DFT results

aluminum (Fm-3m), in compression along [110], other stresses relaxed
functional: RPBE
remark: past the first instability in r2SCAN
σ_true (compression positive) at compressive strain ε = 14%: 30.2 GPa
σ_true (compression positive) at compressive strain ε = 16%: 39.2 GPa
σ_true (compression positive) at compressive strain ε = 18%: 49.8 GPa
σ_true (compression positive) at compressive strain ε = 20%: 62.2 GPa
σ_true (compression positive) at compressive strain ε = 22%: 76.9 GPa
σ_true (compression positive) at compressive strain ε = 24%: 92.8 GPa

alumina (R-3c), corundum-type structure, in compression along [0001], other stresses relaxed
functional: RPBE
σ_true (compression positive) at compressive strain ε = 12%: 50.2 GPa
σ_true (compression positive) at compressive strain ε = 14%: 58.8 GPa
σ_true (compression positive) at compressive strain ε = 16%: 67.1 GPa
σ_true (compression positive) at compressive strain ε = 18%: 75.9 GPa
σ_true (compression positive) at compressive strain ε = 20%: 84.4 GPa
σ_true (compression positive) at compressive strain ε = 22%: 93.7 GPa

lithium tantalate (R3c), LiNbO3-type structure, in compression along [10-10], other stresses relaxed
functional: GGA-PBEsol
remark: past the first instability in r2SCAN
σ_true (compression positive) at compressive strain ε = 18%: 45.1 GPa
σ_true (compression positive) at compressive strain ε = 20%: 48.9 GPa
σ_true (compression positive) at compressive strain ε = 21%: 48.9 GPa

C (Fd-3m), in compression along [110], other stresses relaxed
functional: RPBE
σ_true (compression positive) at compressive strain ε = 0.8%: 9.04 GPa
σ_true (compression positive) at compressive strain ε = 2%: 23.5 GPa
σ_true (compression positive) at compressive strain ε = 4%: 50.1 GPa
σ_true (compression positive) at compressive strain ε = 6%: 79.9 GPa
σ_true (compression positive) at compressive strain ε = 8%: 113.3 GPa
σ_true (compression positive) at compressive strain ε = 10%: 150.4 GPa

cobalt (P63/mmc), in compression along [0001], other stresses relaxed
functional: RPBE
σ_true (compression positive) at compressive strain ε = 12%: 43.2 GPa
σ_true (compression positive) at compressive strain ε = 14%: 45.2 GPa
σ_true (compression positive) at compressive strain ε = 16%: 44.6 GPa
σ_true (compression positive) at compressive strain ε = 18%: 38.4 GPa

gallium nitride (P63mc), wurtzite structure, in compression along [0001], other stresses relaxed
functional: r²SCAN
σ_true (compression positive) at compressive strain ε = 0.8%: 2.84 GPa
σ_true (compression positive) at compressive strain ε = 2%: 7.08 GPa
σ_true (compression positive) at compressive strain ε = 4%: 14.1 GPa
σ_true (compression positive) at compressive strain ε = 6%: 21.0 GPa
σ_true (compression positive) at compressive strain ε = 8%: 26.4 GPa
σ_true (compression positive) at compressive strain ε = 10%: 30.8 GPa

tungsten disilicide (I4/mmm), C11b structure, in compression along [001], other stresses relaxed
functional: RPBE
remark: past the first instability in r2SCAN
σ_true (compression positive) at compressive strain ε = 30%: 435.9 GPa

indium phosphide (F-43m), in compression along [111], other stresses relaxed
functional: RPBE
σ_true (compression positive) at compressive strain ε = 23%: 16.0 GPa
σ_true (compression positive) at compressive strain ε = 24%: 15.7 GPa
σ_true (compression positive) at compressive strain ε = 25%: 15.6 GPa
σ_true (compression positive) at compressive strain ε = 26%: 14.2 GPa

tantalum (Im-3m), in compression along [111], other stresses relaxed
functional: RPBE
remark: past the first instability in r2SCAN
σ_true (compression positive) at compressive strain ε = 22%: 133.4 GPa
σ_true (compression positive) at compressive strain ε = 24%: 169.5 GPa
σ_true (compression positive) at compressive strain ε = 26%: 212.4 GPa
σ_true (compression positive) at compressive strain ε = 28%: 268.8 GPa
σ_true (compression positive) at compressive strain ε = 30%: 330.4 GPa

silicon (Fd-3m), in compression along [110], other stresses relaxed
functional: r²SCAN
σ_true (compression positive) at compressive strain ε = 12%: 22.9 GPa
σ_true (compression positive) at compressive strain ε = 14%: 24.9 GPa
σ_true (compression positive) at compressive strain ε = 15%: 24.5 GPa
σ_true (compression positive) at compressive strain ε = 16%: 23.7 GPa

W (Im-3m), in compression along [110], other stresses relaxed
functional: r²SCAN
σ_true (compression positive) at compressive strain ε = 0.8%: 3.37 GPa
σ_true (compression positive) at compressive strain ε = 2%: 8.37 GPa
σ_true (compression positive) at compressive strain ε = 4%: 17.0 GPa
σ_true (compression positive) at compressive strain ε = 6%: 25.3 GPa
σ_true (compression positive) at compressive strain ε = 8%: 33.2 GPa
σ_true (compression positive) at compressive strain ε = 10%: 38.7 GPa

nickel monosilicide (Pnma), MnP-type structure, axes b < a < c, in compression along [001], other stresses relaxed
functional: RPBE
remark: the structure may change to another form before the highest stress; not well converged with the k-mesh, so an early peak may not be real
σ_true (compression positive) at compressive strain ε = 9.5%: 8.14 GPa
σ_true (compression positive) at compressive strain ε = 10%: 8.07 GPa
σ_true (compression positive) at compressive strain ε = 11%: 8.17 GPa
σ_true (compression positive) at compressive strain ε = 12%: 8.81 GPa
σ_true (compression positive) at compressive strain ε = 14%: 9.88 GPa
σ_true (compression positive) at compressive strain ε = 15%: 10.0 GPa

gallium oxide (C2/m), β-gallia-type structure, axes b < c < a, β = 104°, in compression along [010], other stresses relaxed
functional: r²SCAN
σ_true (compression positive) at compressive strain ε = 0.8%: 2.27 GPa
σ_true (compression positive) at compressive strain ε = 2%: 5.93 GPa
σ_true (compression positive) at compressive strain ε = 4%: 12.6 GPa
σ_true (compression positive) at compressive strain ε = 6%: 19.9 GPa
σ_true (compression positive) at compressive strain ε = 8%: 28.0 GPa
σ_true (compression positive) at compressive strain ε = 10%: 37.0 GPa

titanium nitride (Fm-3m), in compression along [111], other stresses relaxed
functional: RPBE
σ_true (compression positive) at compressive strain ε = 21%: 64.8 GPa
σ_true (compression positive) at compressive strain ε = 22%: 62.7 GPa

TiSi2 (Fddd), C54 structure, axes b < a < c, in compression along [010], other stresses relaxed
functional: r²SCAN
remark: past the first instability in r2SCAN
σ_true (compression positive) at compressive strain ε = 14%: 55.8 GPa
σ_true (compression positive) at compressive strain ε = 14.6%: 56.4 GPa
σ_true (compression positive) at compressive strain ε = 15.3%: 56.6 GPa
σ_true (compression positive) at compressive strain ε = 15.6%: 56.0 GPa
σ_true (compression positive) at compressive strain ε = 16%: 54.1 GPa

Ge (Fd-3m), in compression along [100], other stresses relaxed
functional: r²SCAN
σ_true (compression positive) at compressive strain ε = 12%: 9.04 GPa
σ_true (compression positive) at compressive strain ε = 14%: 9.61 GPa
σ_true (compression positive) at compressive strain ε = 16%: 9.84 GPa
σ_true (compression positive) at compressive strain ε = 18%: 10.0 GPa
σ_true (compression positive) at compressive strain ε = 20%: 9.96 GPa
σ_true (compression positive) at compressive strain ε = 22%: 9.72 GPa

Mo (Im-3m), in compression along [110], other stresses relaxed
functional: GGA-PBEsol
σ_true (compression positive) at compressive strain ε = 0.8%: 2.55 GPa
σ_true (compression positive) at compressive strain ε = 2%: 6.38 GPa
σ_true (compression positive) at compressive strain ε = 4%: 12.6 GPa
σ_true (compression positive) at compressive strain ε = 6%: 19.4 GPa
σ_true (compression positive) at compressive strain ε = 8%: 25.5 GPa
σ_true (compression positive) at compressive strain ε = 10%: 30.6 GPa

ruthenium (P63/mmc), in compression along [10-10], other stresses relaxed
functional: GGA-PBEsol
σ_true (compression positive) at compressive strain ε = 0.8%: 4.34 GPa
σ_true (compression positive) at compressive strain ε = 2%: 11.3 GPa
σ_true (compression positive) at compressive strain ε = 4%: 23.9 GPa
σ_true (compression positive) at compressive strain ε = 6%: 37.5 GPa
σ_true (compression positive) at compressive strain ε = 8%: 51.4 GPa
σ_true (compression positive) at compressive strain ε = 10%: 63.4 GPa

Si3N4 (P63/m), β-Si3N4-type structure, in compression along [10-10], other stresses relaxed
functional: RPBE
σ_true (compression positive) at compressive strain ε = 0.8%: 2.48 GPa
σ_true (compression positive) at compressive strain ε = 2%: 6.09 GPa
σ_true (compression positive) at compressive strain ε = 4%: 11.9 GPa
σ_true (compression positive) at compressive strain ε = 6%: 17.2 GPa
σ_true (compression positive) at compressive strain ε = 8%: 22.1 GPa
σ_true (compression positive) at compressive strain ε = 10%: 26.2 GPa

cobalt disilicide (Fm-3m), fluorite-type structure, in compression along [111], other stresses relaxed
functional: RPBE
remark: past the first instability in r2SCAN
σ_true (compression positive) at compressive strain ε = 8%: 22.7 GPa
σ_true (compression positive) at compressive strain ε = 10%: 29.4 GPa
σ_true (compression positive) at compressive strain ε = 12%: 37.0 GPa
σ_true (compression positive) at compressive strain ε = 14%: 45.5 GPa
σ_true (compression positive) at compressive strain ε = 16%: 51.2 GPa
σ_true (compression positive) at compressive strain ε = 18%: 53.5 GPa

RuAl (Pm-3m), in compression along [110], other stresses relaxed
functional: r²SCAN
remark: run without spin, though a magnetic state lies lower at the highest stress; past the first instability in r2SCAN
σ_true (compression positive) at compressive strain ε = 12%: 36.2 GPa
σ_true (compression positive) at compressive strain ε = 14%: 37.5 GPa
σ_true (compression positive) at compressive strain ε = 15%: 37.3 GPa
σ_true (compression positive) at compressive strain ε = 16%: 35.2 GPa

rhodium (Fm-3m), in compression along [100], other stresses relaxed
functional: GGA-PBEsol
remark: past the first instability in r2SCAN
σ_true (compression positive) at compressive strain ε = 12%: 33.9 GPa
σ_true (compression positive) at compressive strain ε = 14%: 32.9 GPa

copper (Fm-3m), in compression along [110], other stresses relaxed
functional: RPBE
σ_true (compression positive) at compressive strain ε = 0.8%: 1.09 GPa
σ_true (compression positive) at compressive strain ε = 2%: 3.03 GPa
σ_true (compression positive) at compressive strain ε = 4%: 7.11 GPa
σ_true (compression positive) at compressive strain ε = 6%: 12.4 GPa

molybdenum disilicide (I4/mmm), C11b structure, in compression along [100], other stresses relaxed
functional: RPBE
σ_true (compression positive) at compressive strain ε = 0.8%: 2.84 GPa
σ_true (compression positive) at compressive strain ε = 2%: 7.20 GPa
σ_true (compression positive) at compressive strain ε = 4%: 14.8 GPa
σ_true (compression positive) at compressive strain ε = 6%: 22.9 GPa
σ_true (compression positive) at compressive strain ε = 8%: 30.8 GPa
σ_true (compression positive) at compressive strain ε = 10%: 38.3 GPa